Calculated properties

| Formula | Case | Functional | Remark | Result |
|---|---|---|---|---|
| alpha-quartz silicon(IV) oxide | fluorine–germanium complex (F_O–Ge_Si), charge state -1 | r2SCAN | - | Bader charge of Si (one atom 1.5 Å from the defect's centre) 3.05 e; Bader charge of O (one atom 2.3 Å from the defect's centre) -1.49 e; Bader charge of O (one atom 2.6 Å from the defect's centre) -1.62 e; Bader charge of O (one atom 2.7 Å from the defect's centre) -1.62 e; Bader charge of O (one atom 2.8 Å from the defect's centre, the lower in value of 2 sorts there) -1.62 e; Bader charge of O (mean over 2 atoms 2.8 Å from the defect's centre, the higher in value of 2 sorts there) -1.48 e |
| bare Si(100) p(2×2) surface with tilted dimers | surface Si atom (bonded to 3 Si, and to Si of the adsorbate; 0.3 Å below the adsorbate-free surface's top heavy atom) beside reacted SiBr4 (split into Br3Si (on Si) and Br (on Si)), adsorption density 0.85 nm⁻² | r²SCAN on r²SCAN+rVV10 geometries | other products may be lower | Bader charge of Si (ground state) 0.33 e; Bader charge of Si (with the core hole, counting its charge) -1.44 e |
| β-trisilicon tetranitride | nitrogen antisite on the silicon site, charge state -1 | r2SCAN | - | Bader charge of Si (one atom 3.0 Å from the defect's centre) 3.08 e; Bader charge of N (one atom 3.0 Å from the defect's centre) -2.30 e; Bader charge of Si (one atom 3.1 Å from the defect's centre) 3.08 e; Bader charge of N (one atom 3.2 Å from the defect's centre) -2.32 e; Bader charge of Si (one atom 3.4 Å from the defect's centre) 3.07 e; Bader charge of Si (one atom 3.5 Å from the defect's centre) 3.07 e |